formula & symmetry & system & functional & remark & result \\
\hline
loss of one I from SiI3OC(CH3)(CHC(CH3)(O))* to form SiI2OC(CH3)(CHC(CH3)(O))* and I* on mixed Co/Si-terminated CoSi(100) & - & - & harmonic transition-state theory on optB88-vdW//rev-vdW-DF2 & the same calculation in rev-vdW-DF2 missed its lab check on barriers & common logarithm of the reaction probability per molecule striking the surface from the gas at 300 °C 0.0 \\
nitrogen vacancy near the interface of (0001)-oriented GaN with Al2SiO5 & - & 1.5 Å into the GaN from interface 1, the Ga face, (0001), of GaN against Al2SiO5, total charge +2, reaction: H in the N vacancy → the vacancy + H on a nearby anion & HSE & one path at one site in one model; not checked against measurements & activation energy of the forward reaction 2.16 eV; barrier height for the reverse reaction 1.36 eV; ΔE_rxn 0.80 eV \\
bilayer-stepped 4H-SiC(000-1):H surface & - & reaction SiH2(g) + H* → SiH3* (insertion in a surface bond) at a surface Si atom at a step's edge, A = 2.62 nm² per surface cell & ωB97M-V//r²SCAN+rVV10 with a CCSD(T) cluster correction & not checked against measurements & forward reaction barrier from the adsorbed state 0.30 eV; activation energy for the back reaction 1.75 eV \\
amorphous HfO2 with 6.7 OH/nm² & - & reaction [C2H5O]* + HfI4 → I* + [C2H5O]HfI3 at a full inhibitor layer of ethanol (bound by EtOH + OH* → C2H5O* + H2O; 5.9 per nm²), supercell area 1.19 nm², p_gas = 10 Pa & transition-state theory on HSE06-D3(BJ)//r²SCAN+rVV10 & not checked against measurements; from a constrained structure, not a true saddle; in the adsorbed product the ligand only bridges to the surface; one patch of a glass that a learned potential made; other bonds change too; the products lie above the transition state; with estimated vibrations & log10 of the net rate per site in s⁻¹ at 150 °C, ignoring competing reactions 4.0; log10 of the net rate per site in s⁻¹ at 250 °C, ignoring competing reactions 3.9; log10 of the net rate per site in s⁻¹ at 350 °C, ignoring competing reactions 3.8 \\
Ta & #229 & freestanding (111) thin film (t = 0.67 nm), 7 ML, T = 300 K, I ∥ [10-1], atomic-sphere projection & r²SCAN & magnetic here, unlike the bulk, perhaps spuriously; functionals differ widely on its moments & relative contribution of atomic layer 1 from the top to the ballistic conductance 15.9 %; relative contribution of atomic layer 2 from the top to the ballistic conductance 17.0 %; relative contribution of atomic layer 3 from the top to the ballistic conductance 11.2 %; relative contribution of atomic layer 4 from the top to the ballistic conductance 11.7 % \\
methylated amorphous SiO2 as a model for SiOCH, with 2.8 Si–CH3 nm⁻² and 1.4 OH nm⁻² & - & butylamine adsorbed, A = 1.45 nm² per cell & transition-state theory on rev-vdW-DF2//r²SCAN+rVV10 & not checked against measurements; one patch of a glass that a learned potential made; the slab may have a lower form & Arrhenius activation energy of molecular desorption at 250 °C 0.94 eV; log10 k_des (k_des in s⁻¹) for desorption of the intact molecule at 150 °C 6.8; log10 k_des (k_des in s⁻¹) for desorption of the intact molecule at 250 °C 8.9; log10 k_des (k_des in s⁻¹) for desorption of the intact molecule at 350 °C 10.4; log10 k_des (k_des in s⁻¹) for desorption of the intact molecule at 450 °C 11.4 \\
(10-10) surface of fluorinated wurtzite-type ZnO, 11.9 F atoms/nm² & - & reaction Zn* + 2 F* + NH3(g) → Zn vacancy + ZnF(NH2)(g) + HF(g) at a top Zn atom (originally bonded to 4 F and 1 O), surface area of 1.34 nm² per cell & RPBE//r²SCAN+rVV10 & r2SCAN+rVV10 missed its lab check on which materials etch; the surface is metastable, as it has a lower form & energy change of the overall reaction per etched atom 1.86 eV \\
Al atom adsorbed on the mixed Al–Ru termination of CsCl-type RuAl(110) & - & without surface reconstruction & GGA-PBEsol & the same calculation in r2SCAN missed its lab check on pure metals' adatoms; uses lower magnetic states in which it wasn't relaxed & migration barrier parallel to [001] 0.86 eV; effective diffusion barrier along [001], formation energy plus migration barrier, stoichiometric crystal at 300 °C 1.19 eV; migration barrier across [001] 1.00 eV; effective diffusion barrier across [001], formation energy plus migration barrier, stoichiometric crystal at 300 °C 1.32 eV \\
detachment of CH3C(O)CC(CH3)O from the Ir adatom of Ir(CH3C(O)CC(CH3)O)* on Ir(211), with CH3C(O)CC(CH3)O remaining on the surface & - & - & rev-vdW-DF2 & this method missed its lab check; no saddle, and the path may rise further & energy barrier of the proposed pathway from the adsorbed reactant 0.52 eV \\
SiCl4/GaN(10-10) with Ga–F capping on every top Ga and N–H capping on every top N & - & 1.01 intact molecules per nm² & HSE06-D3//r²SCAN+rVV10 & not checked against measurements; at best metastable, as a reacted form is lower in r2SCAN+rVV10 & adsorption energy, negative when adsorption is favourable -0.57 eV \\
Y on the Zr sublattice paired with a missing O atom at the 180° ferroelectric domain wall on (010) in polar orthorhombic (Pca2₁) ZrO2 & - & wall conserving the tetragonal pattern and polar-layer registry, q = +1 complex involving a 3-coordinate O site, at (0, 0, 0) and (-0.25, -0.25, 0.25) in the paraelectric parent cell, one per 54 Å² of wall & r²SCAN+rVV10 & not checked against measurements; uncorrected for its images' field, which can attract the wall & abs(ΔE) between the two domains 0.032 eV \\
hydrolytic Si–N scission mediated by aqueous HF in a Si(OH)3-NH2 cluster representing silicon nitride & - & associative pathway, 3 additional explicit waters, etchant concentration 1 mol/L & ωB97M-V/C-PCM//B3LYP-D4 & this method missed its lab check & reactant-complex free energy at 25 °C, referenced to the free reactants 4.3 kJ/mol; G(TS1) − G(separated reactants) for Si–O formation at 25 °C 13.6 kJ/mol; free energy of the adduct intermediate relative to the isolated reactants at 25 °C -1.8 kJ/mol; G_rel of transition state 2 (H transfer and Si–N bond rupture, 25 °C, zero at the isolated reactants) 5.6 kJ/mol; relative free energy of the product complex (PC) at 25 °C, with the sum of the isolated reactants set to zero -59.7 kJ/mol \\
elementary step SiHN(C(CH3)(NCH3))(CH3)* → SiH* + Me-amd* on the silicon-terminated (111) surface of NiSi2 & - & Me-amd: N,N'-dimethylacetamidinate & rev-vdW-DF2 & this method missed its lab check; the barrier may be too low, as DFT didn't follow the whole path & barrier height from the adsorbed reactant to the transition state 0.72 eV \\
amorphous Al2O3 with 7.2 OH per nm² & - & O atom (in a molecule with no bond to the surface; bonded to Ru; one of 4 alike) of intact adsorbed RuO4, coverage 0.90 per nm² & PBEsol ΔSCF on r²SCAN+rVV10 geometries & not checked against measurements; one small patch, and a learned potential made the glass; the surface is metastable, as it has a lower form; less sure, as electrons probably drifted into a level that the hole pulls down; a charge-transfer final state, so the main line may lie higher & O 1s core-level shift with respect to Ru-bound O in gaseous RuO4 -2.66 eV \\
AlH(CH3)2Cl* → Al(CH3)2Cl* + H* on the Al-terminated Al3Ta(110) surface & - & - & rev-vdW-DF2 & this method missed its lab check & barrier height from the adsorbed reactant to the transition state 0.73 eV \\
MgO & #225 & Ti replacing Mg, lowest-energy configuration for each charge state & HSE & the supercell may bias an open shell's anisotropy; not checked against measurements & Fermi level above EV at which the stable charge state changes between +2 and +1, for a hydrostatic volume change of -1.5% 3.062 eV; Fermi level above EV at which the stable charge state changes between +2 and +1, for a hydrostatic volume change of +1.5% 3.088 eV; defect level (+2/+1) above Ev with -2% biaxial strain in the (001) plane, in the energetically preferred orientation 2.998 eV; defect level (+2/+1) above Ev with +2% biaxial strain in the (001) plane, in the energetically preferred orientation 3.049 eV; ε(+2/+1) − E_VBM for the lowest-energy orientation under [110] uniaxial stress at -1% strain 3.032 eV; ε(+2/+1) − E_VBM for the lowest-energy orientation under [110] uniaxial stress at +1% strain 3.026 eV \\
single gas-phase pair of neutral Ge and Se atoms & - & spin-polarized (unrestricted), lowest state found & scalar-relativistic r²SCAN & - & net number of unpaired electrons at 1.2 Å 0.00; net number of unpaired electrons at 1.3 Å 0.00; net number of unpaired electrons at 1.4 Å 0.00; net number of unpaired electrons at 1.5 Å 0.00; net number of unpaired electrons at 1.6 Å 0.00; net number of unpaired electrons at 1.8 Å 0.00 \\
amorphous InGaZnO4 with a low mass density of 5.24 g cm⁻³ & - & Zn atom (bonded to 3 O; to 4 O without the defect; 2.99 Å from the defect) at interstitial H (charge -1; as a hydroxyl; nearest metals Ga at 2.4 Å, Zn at 2.5 Å, Ga at 2.6 Å, Zn at 2.6 Å and Zn at 3.0 Å) & r²SCAN & not checked against measurements; a learned potential made the glass; metals trap two of the electrons, and in HSE06 such forms are almost never as stable as charge +1; includes a lasting rearrangement of the glass; without the cell's charged background, about 0.2 eV higher per unit of positive charge; with the core hole its sign may differ & initial-state contribution to the Zn 1s binding energy shift from the average over Zn atoms in the defect-free film 0.60 eV; initial-state Zn 1s core-level binding energy shift relative to the same atom in the defect-free structure 0.73 eV \\
third transition state in the aqueous cleavage of the Si-H bond of SiH(SiH3)2-H (a cluster model of silicon) by OH⁻ with N(CH3)4⁺ & - & 3 further explicit waters, etchant at 1 mol/L, its parts already together, associative path; at this point: H transfer & B3LYP-D4/C-PCM & - & internuclear distance of the scissile Si–H bond to the leaving group 3.453 angstrom; magnitude of the imaginary frequency ν‡ 713 cm^-1 \\
reaction of HF(aq) with the low-k SiOCH model cluster Si(CH3)2(OH)-OSiH3 that cleaves the Si–O bond & - & associative pathway, 3 additional explicit waters, etchant concentration 1 mol/L & DLPNO-CCSD(T)/CBS//B3LYP-D4 plus ωB97M-V/SMD solvation & this method missed its lab check; the change with temperature is unreliable & log10 of the Eyring rate constant per bond (s⁻¹) at 80 °C and 1 M etchant -2.4 \\
perovskite BaTiO3:Sn (4 Sn_Ti per 8 f.u.) & - & one quasi-random cell, stress-free, space group Cc, pseudocubic axes a ≤ b ≤ c, single domain at 0 K and fixed strain & r²SCAN+rVV10 with PBEsol's Born charges and ε∞ & this method missed its lab check & orientationally averaged static dielectric constant 27.6; static dielectric constant along a 29.0; total (electronic + ionic) dielectric constant along b 26.8; static εr along c 26.8 \\
gallium zinc oxide (amorphous, 1 Ga per 1 Zn) & - & O atom (bonded to 2 Ga and 2 Zn at 1.86 to 2.32 Å), pristine structure from quench run 2 & LAK on r²SCAN geometries & such values missed their lab check; a learned potential made the glass; the sign means little, as η is near 1 & oxygen-17 quadrupolar coupling C_Q -3.16 MHz \\
the aqueous cleavage of the Si-B bond of SiH2(OH)-BH3⁻ (a cluster model of boron-doped silicon) by HF & - & 3 further explicit waters, etchant at 1 mol/L, direct path with no adduct & LC-ωPBE-D3(BJ)/SMD//B3LYP-D4 & this method missed its lab check & Gibbs energy of activation at 25 °C taken as the largest increase from the reactants or any preceding minimum 75.5 kJ/mol; log10 of the Eyring rate constant per bond (s⁻¹) at 25 °C and 1 M etchant -0.4 \\
GaAs & #216 & Se_As at the (111) extrinsic stacking fault, defect charge of +1 & r²SCAN (VASP) & not checked against measurements; uncertain by about 0.005 eV from the potential step across the fault & dopant segregation energy at the site closest to the fault plane, taken from the side of the polar fault with the lower dopant energy, negative values meaning segregation is favored -0.004 eV; minimum segregation energy over sites near the planar fault, for the side of the polar fault on which the defect has the lower energy, negative if bound to the fault -0.024 eV \\
reaction Ru(cod)(CO)3(g) + 8 HCOOH(g) → Ru(s) + 19 CO(g) + 14 H2(g) & - & cod: 1,5-cyclooctadiene & CCSD(T) with measured sublimation enthalpies & - & 298 K reaction enthalpy 13.14 eV \\
adsorbed copper cluster of 2 atoms on clean RuO2(110) & - & adsorption only, no surface reaction & r²SCAN+rVV10 & this method missed its lab check; the slab's magnetism may be an artefact & energy of the heaped or upright form less the flat-lying form 2.13 eV \\
cubic Y2O3 & - & oxygen divacancy, charge +1, spin 1/2, about C2 symmetry, nucleus: O with 4 Y at 2.18 to 2.35 Å, 5.45 Å from the atom with the most spin, mean of 2 alike & HSE & - & p-orbital spin population in the atom's PAW sphere 0.004 electrons \\
amorphous Si3N4 with surface densities of 4.3 NH2 and 4.3 NH per nm² & - & reaction BuNH2 → C4H11N* (in which the surface's N-Si bond parts; BuNH2 = butylamine), A = 1.16 nm² per cell & r²SCAN+rVV10 & this method missed its lab check on barriers; its edge-sharing tetrahedra may be unusually reactive; one patch of a glass that a learned potential made; the slab has a lower form & transition-state energy relative to the adsorbed state 0.99 eV; transition-state energy referenced to the reactants at infinite separation 0.08 eV \\
a-HfO2-coated a-InGaZn4O7 & - & Ga atom (bonded to 3 O at 1.84 to 1.94 Å and 1 N at 1.86 Å; bonded to the added N; 0.2 Å into the amorphous HfO2 from the interface) at an O vacancy with 2 N in place of 2 O beside it (charge +2; 0.8 Å into the amorphous InGaZn4O7 from the interface) in a stack & HSE06 ΔSCF & atoms' shifts narrowly missed their lab check; one small model of the interface; includes a wider rearrangement of the stack; atoms move off their sites; includes this model's interface dipole & core-level shift (CLS) of Ga 2p from its mean binding energy inside the pristine (defect-free) amorphous InGaZn4O7 -0.14 eV \\
Pca2₁ Hf0.5Zr0.5O2 with Ga on 12.5% and Ta on 12.5% of the cation sites & - & zero external stress, random alloy modelled by one Hf12Zr12Ga4Ta4O64 SQS & DFT-LDA & - & average clamped static dielectric constant 24.6; static dielectric tensor component ε11 at fixed strain, with 1 along the long axis a 20.3; strain-clamped static dielectric constant εbb 27.1; static k value along the polar c axis at fixed strain 26.4 \\
adsorbate-free Pt(111) & - & one impact of a neutral 14.3 eV Xe atom, θi = 45° from the normal, impact parameters b1 = 1.61 Å and b2 = 0.84 Å (both top-layer Pt), Ts = 0 K, depth = 0 at the topmost host atom, negative above & r²SCAN molecular dynamics & one trajectory, not a mean & kinetic energy of the target slab 77.3 fs into the simulation 0.63 eV; kinetic energy of the target slab 91.3 fs into the simulation 2.39 eV; kinetic energy of the target slab 144.9 fs into the simulation 2.31 eV; kinetic energy of the target slab 196.9 fs into the simulation 1.72 eV; kinetic energy of the target slab 231.3 fs into the simulation 1.75 eV; kinetic energy of the target slab 283 fs into the simulation 2.07 eV \\
intermediate of the gas-phase ligand exchange Cu(iPr-amd) + Al(CH3)3 → Cu(CH3) + Al(iPr-amd)(CH3)2 & - & singlet, with both the old and the new bonds; iPr-amd: N,N'-diisopropylacetamidinate & PBE0-D3(BJ)//ωB97X-D3(BJ) & not checked against measurements & H − H(separated reactants) at 298 K -232.1 kJ/mol \\